Simulation summary

1. diniobium pentoxide(010) slab (Pmmn), film 19.3 angstroms in thickness: DFT (PBEsol) electron affinity 4.7 eV [measured: Nb2O5 (phase not stated): electron affinity 4.33 eV]
2. dibismuth tritelluride (R-3m): DFT-LDA (remark: doubtful: the gap is so narrow that the bands may be inverted) conduction-band effective mass 0.08 m₀ [measured: electron mass 0.58 m_e (tetradymite, density-of-states)]
3. Ni3Al5 (C2/m), neutral Ni vacancy (site 1 of 2), 32-atom cell, Al-rich: DFT (PBEsol) defect formation enthalpy ΔHf 1.1 eV
4. N₆Nb₅Ta (Pmm2), Vac_N× (site 2 of 4), pure-element reservoirs, 24-atom supercell: DFT (PBE) (remark: doubtful: it includes the strain energy of another functional's geometry) defect formation enthalpy ΔHf 4.4 eV
5. NbWTe4 (P-6m2): r2SCAN meta-GGA density of states within about 0.4 eV of the Fermi energy 0.440 states/eV per atom
6. S₄TaW (P-6m2), Fe_W, 1 in every 4 substituted: PBE+D3(BJ) a 3.228 Å, cell length c 11.90 Å, ⟨dNN⟩ (dopant site, 6-fold coordination) 2.339 Å, atomic volume change ΔΩ/Ω0 -1.100 %
7. BaZrO3 (I4/mcm), neutral Zr vacancy, 30-atom cell, from the pure elements: DFT (PBE) (remark: doubtful) defect formation enthalpy ΔHf 16.5 eV
8. Cu₃Sn (P6₃/mmc), Vac_Cu×, periodic cell with 24 atoms: DFT (PBEsol) mean outward relaxation of the nearest neighbours around the defect -0.022 Å, largest atomic shift in the host crystal 0.116 Å